Calculated properties

When an O vacancy close to the interface between SiO2 and 4H-SiC(1-100) (within a-SiO2, 4.4 Å beyond interface 1, first shell of 2 Si) is calculated with r2SCAN meta-GGA (remark: one site in one model; shallow levels aren't counted), the stable charge state q at EF = EV (4H-SiC) is 2 e and the defect charge state with the Fermi level at the conduction band edge of 4H-SiC is 0.00 e.